{"compound": "Sc8P3Te4S", "space_group": "R-3m, rhombohedral", "method": "r2SCAN", "volume per atom [A^3/atom]": 21.8}
{"compound": "NaNi2NpO6", "space_group": "R3, rhombohedral", "method": "r²SCAN+U", "volume per atom [A^3/atom]": 11.7}
{"compound": "Rb8IBr4Cl3", "space_group": "R-3m, rhombohedral", "method": "r²SCAN+rVV10", "volume per atom [A^3/atom]": 39.4}
{"compound": "C15H15Cl2N3O4", "space_group": "P-1, triclinic", "method": "r²SCAN+rVV10", "volume per atom [A^3/atom]": 10.2}
{"compound": "Hf6Zn7", "space_group": "R-3m, rhombohedral", "method": "r2SCAN", "volume per atom [A^3/atom]": 17.3}
{"compound": "La2IBr5", "space_group": "Pm", "method": "r²SCAN+rVV10", "volume per atom [A^3/atom]": 32.3}
{"compound": "Cs3Hg2CdBr9", "space_group": "P-3m1, trigonal", "method": "r²SCAN+rVV10", "volume per atom [A^3/atom]": 33.9}
{"compound": "La8InGa2", "space_group": "C2/m, monoclinic", "method": "r2SCAN", "volume per atom [A^3/atom]": 32.5}
{"compound": "Ca2RhSi3", "space_group": "Fmmm, orthorhombic", "method": "r2SCAN", "volume per atom [A^3/atom]": 20.7}
{"compound": "Pt3Ge", "space_group": "Imma, orthorhombic", "method": "r2SCAN", "volume per atom [A^3/atom]": 15.3}
{"compound": "C12H10ClFN2O2", "space_group": "P-1, triclinic", "method": "r²SCAN+rVV10", "volume per atom [A^3/atom]": 10.0}
{"compound": "Ti6BN3", "space_group": "P21/m, monoclinic", "method": "r2SCAN", "volume per atom [A^3/atom]": 11.4}
{"compound": "HfAu6Al", "space_group": "C2/m, monoclinic", "method": "r2SCAN", "volume per atom [A^3/atom]": 17.4}
{"compound": "Cs3NdAs2O6", "space_group": "P-3m1", "method": "r2SCAN", "volume per atom [A^3/atom]": 21.6}
{"compound": "VW2Te2Se4", "space_group": "P3m1", "method": "r²SCAN+rVV10", "volume per atom [A^3/atom]": 22.8}
{"compound": "Zr5Co2Bi", "space_group": "I4/mcm, tetragonal", "method": "r2SCAN", "volume per atom [A^3/atom]": 20.6}